Simulation summary

When K2Na2GeO4 (space group C2/m) is calculated with DFT (PBEsol) (remark: without LO-TO splitting), the highest-frequency Γ mode without LO–TO splitting is 524 1/cm.
When rhombohedral ZnMn2SnO6 (space group R3, #146) is calculated with mBEEF, the largest local magnetic moment (spin contribution) is 4.351 Bohr magnetons.
When layered hexagonal MgMoN2 is calculated with r²SCAN+D3(BJ), the εs is 15.0.
We ran hybrid DFT (HSE06) on rhombohedral Al4PAs2Sb (space group R3m, #160) (+2% strain applied along the [0001] axis) and found that its computed direct band gap is 1.297 eV.
When orthorhombic NaBiZr2O6 (space group Imm2, #44) is calculated with hybrid DFT (HSE06), the mean atomic volume is 13.4 A^3/atom.
We ran PET-OMAD-S (machine-learned potential) on trigonal LaAgCdAs2 (space group P3m1, #156) and found that its mean atomic volume is 23.4 A^3/atom.
When tetragonal Ba2MgS2Br2 (space group I4/mmm, #139) is calculated with DFT (r2SCAN), the mean atomic volume is 29.4 A^3/atom.
When tetragonal SrTiPt2Ga (space group I-4m2, #119) is calculated with r²SCAN-L, the mean atomic volume is 20.3 A^3/atom.
We ran PET-MAD-S 1.6 (machine-learned potential) on tetragonal Cd4SSe3 (space group P-4m2, #115) and found that its average κL at 300 K is 7.183 W m-1 K-1, its lattice thermal conductivity perpendicular to the c axis at 300 K is 7.345 W m-1 K-1, its κL along the c axis at 300 K is 6.859 W m-1 K-1 and its mean phonon thermal conductivity κph at 300 K, excluding phonon-isotope scattering is 7.410 W m-1 K-1.
When SrPb5Te6 (space group C2/m) is calculated with DFT (PBEsol), the me* is 0.15 mₑ.
We ran DFT (PBEsol) on MgZnSe2 (space group P3m1) and found that its ΔEf is -0.92 eV per atom.
We ran DFT-LDA on YRu (space group P63/mmc) and found that its lowest ω_opt(Γ) (< 0 if imaginary) is 92.07 1/cm.
When Mg2C (space group Fm-3m) (+2.25% biaxial strain in the (110) plane) is calculated with DFT (r2SCAN), the strain energy per atom is 9.253 meV atom⁻¹ and the mean in-plane stress (negative in compression) is 4.736 GPa.
We ran hybrid DFT (HSE06) on monoclinic CaGa2O4 (space group P21, #4) (remark: doubtful) and found that its harmonic mean of the directional hole effective masses is 1.844 mₑ.
We ran DFT (r2SCAN) on trigonal BaSrAg2Ga2 (space group P-3m1, #164) and found that its ΔEf is -0.34 eV per atom.
When SrCa3Pt4Ga2 (space group C2) is calculated with BEEF-vdW, the density of states within about 0.4 eV of the Fermi energy is 0.450 states/eV per atom and the mixing energy relative to Ca2Pt2Ga and Sr2Pt2Ga in the Immm structure is 7.705 meV atom⁻¹.
In the lab, GaP (cubic -43m, F-43m) shows a density of 4130 kg/m³. When rock-salt GaP (space group Fm-3m) is calculated with DFT (r2SCAN), the ρ is 4.987 g/cm3, the nearest-neighbor distance averaged over all atoms is 2.559 Å, the lattice parameter along the a axis is 5.119 Å and the average distance from the P site to its 6 nearest neighbors is 2.559 Å.
When tetragonal ScPt2Zn (space group I4/mmm, #139) (-0.75% strain applied along the [100] axis) is calculated with hybrid DFT (HSE06), the lowest ω_opt(Γ) (< 0 if imaginary) is 101.4 1/cm.
We ran DFT (PBEsol) on rhombohedral InAlSb2 (space group R3m, #160) (under uniaxial strain of +1.6% in the [11-20] direction, other dimensions fixed) and found that its strain energy per atom is 2.097 meV atom⁻¹ and its stress along the uniaxial loading direction (positive for tension) is 1.302 GPa.
We ran PET-OMAD-S+D3(BJ) (machine-learned potential) on Ag2HgGeSe3Te (space group Cm) (at 3 GPa) and found that its lowest ω_opt(Γ) (< 0 if imaginary) is 21.33 1/cm.
When rhombohedral RbCeS2 (space group R-3m, #166) (under uniaxial strain of +2.4% in the [1-100] direction, other dimensions fixed) is calculated with DFT (r2SCAN), the largest local magnetic moment (spin contribution) is 1.002 Bohr magnetons, the strain energy per atom is 4.203 meV atom⁻¹ and the stress along the uniaxial loading direction (positive for tension) is 1.833 GPa.
We ran CAM-B3LYP on orthorhombic CdSiPAs (space group I212121, #24) (same cell size and shape as MgSiPAs) and found that its computed bandgap is 4.30 eV.
When hexagonal MgAgBi (space group P63mc, #186) is calculated with DFT (PBEsol), the ρ is 7.837 g/cm3, the nearest-neighbor distance averaged over all atoms is 2.855 Å, the lattice parameter along the a axis is 4.621 Å, the unit-cell edge length c is 7.818 Å and the average distance from the Mg site to its 14 nearest neighbors is 3.431 Å.
When tetragonal Nb8Cu (space group I4/mmm, #139) is calculated with DFT (r2SCAN), the ρ is 8.556 g/cm3, the nearest-neighbor distance averaged over all atoms is 2.797 Å, the lattice parameter along the a axis is 9.621 Å, the unit-cell edge length c is 3.383 Å and the average distance from the Cu site to its 14 nearest neighbors is 2.982 Å.